Calculated properties

free pair of neutral sulfur and iodine atoms, state: lowest found, ratio: interaction energy / unscreened nuclear repulsion energy by scalar-relativistic r2SCAN (remark: not checked against measurements) → screening function (0.6 Å apart) 0.0451, screening function (0.7 Å apart) 0.0317, screening function (0.8 Å apart) 0.0226, screening function (0.9 Å apart) 0.0167, screening function (1 Å apart) 0.0126, screening function (1.1 Å apart) 0.00947
free pair of neutral scandium and rhenium atoms, state: lowest found, ratio: interaction energy / unscreened nuclear repulsion energy by scalar-relativistic r2SCAN (remark: not checked against measurements) → screening function (0.3 Å apart) 0.118, screening function (0.35 Å apart) 0.0917, screening function (0.4 Å apart) 0.0718, screening function (0.45 Å apart) 0.0565, screening function (0.5 Å apart) 0.0450, screening function (0.6 Å apart) 0.0296
free pair of neutral boron and gallium atoms, state: lowest found, ratio: interaction energy / unscreened nuclear repulsion energy by scalar-relativistic r2SCAN (remark: not checked against measurements) → screening function (0.8 Å apart) 0.0240, screening function (0.9 Å apart) 0.0173, screening function (1 Å apart) 0.0125, screening function (1.1 Å apart) 0.00889, screening function (1.2 Å apart) 0.00605, screening function (1.3 Å apart) 0.00375
free pair of neutral potassium and germanium atoms, state: lowest found, ratio: interaction energy / unscreened nuclear repulsion energy by scalar-relativistic r2SCAN (remark: not checked against measurements) → screening function (0.2 Å apart) 0.257, screening function (0.25 Å apart) 0.196, screening function (0.3 Å apart) 0.152, screening function (0.35 Å apart) 0.121, screening function (0.4 Å apart) 0.0989, screening function (0.45 Å apart) 0.0818
an isolated pair of neutral Ar and Zn atoms, lowest electronic state found, the interaction energy over the bare nuclei's repulsion by scalar-relativistic r2SCAN (remark: not checked against measurements) → screening function (3 Å apart) 4.93e-05, screening function (3.25 Å apart) 2.34e-05, screening function (3.5 Å apart) 9.69e-06
an isolated pair of neutral Ni and In atoms, lowest electronic state found, the interaction energy over the bare nuclei's repulsion by scalar-relativistic r2SCAN (remark: not checked against measurements) → screening function (2.2 Å apart) -0.000196
an isolated pair of neutral Kr and Hg atoms, lowest electronic state found, the interaction energy over the bare nuclei's repulsion by scalar-relativistic r2SCAN (remark: not checked against measurements) → screening function (2.4 Å apart) 9.9e-05, screening function (2.6 Å apart) 5.68e-05, screening function (2.8 Å apart) 3.14e-05, screening function (3 Å apart) 1.64e-05, screening function (3.25 Å apart) 6.13e-06, screening function (3.5 Å apart) 1.31e-06
free pair of neutral strontium and osmium atoms, state: lowest found, ratio: interaction energy / unscreened nuclear repulsion energy by scalar-relativistic r2SCAN (remark: not checked against measurements) → screening function (0.35 Å apart) 0.0823, screening function (0.4 Å apart) 0.0647, screening function (0.45 Å apart) 0.0512, screening function (0.5 Å apart) 0.0403, screening function (0.6 Å apart) 0.0255, screening function (0.7 Å apart) 0.0171
free pair of neutral oxygen and mercury atoms, state: lowest found, ratio: interaction energy / unscreened nuclear repulsion energy by scalar-relativistic r2SCAN (remark: not checked against measurements) → screening function (1.1 Å apart) 0.00487, screening function (1.2 Å apart) 0.00310, screening function (1.3 Å apart) 0.00189, screening function (1.4 Å apart) 0.00108, screening function (1.5 Å apart) 0.000549, screening function (1.6 Å apart) 0.000227
an isolated pair of neutral Li and Ca atoms, lowest electronic state found, the interaction energy over the bare nuclei's repulsion by scalar-relativistic r2SCAN (remark: not checked against measurements) → screening function (2.2 Å apart) 0.00213, screening function (2.4 Å apart) 0.00117, screening function (2.6 Å apart) 0.000411, screening function (2.8 Å apart) -0.000593, screening function (3 Å apart) -0.00126
an isolated pair of neutral O and F atoms, lowest electronic state found, the interaction energy over the bare nuclei's repulsion by scalar-relativistic r2SCAN (remark: not checked against measurements) → screening function (0.8 Å apart) 0.0177, screening function (0.9 Å apart) 0.00850, screening function (1 Å apart) 0.00290, screening function (1.1 Å apart) -0.000404, screening function (1.2 Å apart) -0.00224
an isolated pair of neutral Zr and Sn atoms, lowest electronic state found, the interaction energy over the bare nuclei's repulsion by scalar-relativistic r2SCAN (remark: not checked against measurements; r2SCAN's free Zr atom has a configuration that isn't the lowest in CCSD(T)) → screening function (1.1 Å apart) 0.00594, screening function (1.2 Å apart) 0.00437, screening function (1.3 Å apart) 0.00320, screening function (1.4 Å apart) 0.00233, screening function (1.5 Å apart) 0.00167, screening function (1.6 Å apart) 0.00117
free pair of neutral neon and ruthenium atoms, state: lowest found, ratio: interaction energy / unscreened nuclear repulsion energy by scalar-relativistic r2SCAN (remark: not checked against measurements) → screening function (0.2 Å apart) 0.261, screening function (0.25 Å apart) 0.202, screening function (0.3 Å apart) 0.158, screening function (0.35 Å apart) 0.126, screening function (0.4 Å apart) 0.103, screening function (0.45 Å apart) 0.0848
an isolated pair of neutral Se and In atoms, lowest electronic state found, the interaction energy over the bare nuclei's repulsion by scalar-relativistic r2SCAN (remark: not checked against measurements) → screening function (0.8 Å apart) 0.0166, screening function (0.9 Å apart) 0.0114, screening function (1 Å apart) 0.00778, screening function (1.1 Å apart) 0.00536, screening function (1.2 Å apart) 0.00372, screening function (1.3 Å apart) 0.00258
free pair of neutral tin and platinum atoms, state: lowest found, ratio: interaction energy / unscreened nuclear repulsion energy by scalar-relativistic r2SCAN (remark: not checked against measurements) → screening function (0.9 Å apart) 0.00789, screening function (1 Å apart) 0.00555
free pair of neutral molybdenum and tungsten atoms, state: lowest found, ratio: interaction energy / unscreened nuclear repulsion energy by scalar-relativistic r2SCAN (remark: not checked against measurements; lacks spin-orbit coupling, which matters here) → screening function (1.8 Å apart) -8.23e-05, screening function (2 Å apart) -0.000142